Computed values

When Cu3Bi (P63/mmc) is calculated with optB88-vdW, the density of states within about 0.2 eV of the Fermi level is 0.304 states/eV per atom.
We ran optB88-vdW on RuIrCuZn (F4̄3m, no. 216) (remark: doubtful: the average over energy may be far from the value at the Fermi level itself, and can even change the other way) and found that its density of states within about 0.2 eV of the Fermi level is 0.926 states/eV per atom.
We ran LDA on TaS₂ (R3̄m, no. 166) (shear strain of +0.75% between the [112̄0] and [0001] directions) and found that its density of states within about 0.2 eV of the Fermi level is 0.534 states/eV per atom and its mean Fermi velocity is 4.986 10⁵ m/s.
When BaLa₂O₂ (I4/mmm, no. 139) is calculated with optPBE-vdW, the density of states within about 0.2 eV of the Fermi level is 1.071 states/eV per atom.